First-principles data

| compound | symmetry | case | functional | result |
|---|---|---|---|---|
| Mg<sub>2</sub>Hg<sub>2</sub>TeSe<sub>3</sub> | R3m | - | PET-OMat-S (machine-learned potential) | V/N 30.6 Å3/atom |
| MgZnO<sub>2</sub> | R-3m | (0001) in-plane biaxial strain of -3% | SevenNet-0 (machine-learned potential) | E<sub>strain</sub> 18.00 meV/atom; mean in-plane stress σ<sub>∥</sub> (positive = tensile) -10.17 GPa |
| InGaPAs | P3m1 | (0001) in-plane biaxial strain of -1.6% | GGA-PBEsol | relative change in the (0001) interplanar spacing 0.772 % |
| Sn<sub>2</sub>SiGe<sub>3</sub> | P3m1 | - | GGA-PBEsol | V/N 26.2 Å3/atom |